First-principles data

Task: estimate the HSE06 result for a regular Si-Si bond near the interface of SiO2 on Si(001) under 1.5% biaxial tension (Si side of interface 1, 1.5 Å in, 1×O + 3×Si bonding) (remark: one site in one model; one charge is only metastable; this method missed its lab check).
Answer: +2/0 CTL with respect to the VBM of Si -0.91 eV, E_C − E_t (+2/0, Si) 1.79 eV, +2/0 trap level above the valence band edge of amorphous SiO₂ 2.60 eV and trap level (+2/0) below E_C of a-SiO₂ 4.87 eV

Task: estimate the HISS result for an O vacancy near an interface of the HfO₂/SiO₂/Si(110) stack (in amorphous SiO₂, 2.5 Å from interface 1 with the upper Si(110) face, site coordinated by 2 Si) (remark: one site in one model; one charge is only metastable; not converged with the cell's size; the same calculation in HSE06 missed its lab check).
Answer: +2/+1 CTL with respect to the VBM of Si 1.58 eV, +2/0 CTL with respect to the VBM of Si -0.13 eV and +1/0 CTL with respect to the VBM of Si -1.84 eV

Q: What does r2SCAN give for an N vacancy near the interface of Si3N4 on Si(001) (2.4 Å into the amorphous Si3N4 from interface 1, at a site bonded to 3 Si) (remark: one site in one model; includes a wider rearrangement of the stack; not converged with the cell's size; the same calculation in HSE06 missed its lab check)?
A: The +1/-1 CTL with respect to the VBM of Si is 0.53 eV.

Q: What does TASK give for N vacancy close to the Si(001)/Si₄O₅N₂ interface (a-Si₄O₅N₂ side, 4.1 Å from interface 1, site with 3 Si nearest neighbors) (remark: one site in one model; one charge is only metastable; the defect moves or rebonds away from this site; the same calculation in HSE06 missed its lab check)?
A: The 0/-1 CTL with respect to the VBM of Si is 1.35 eV.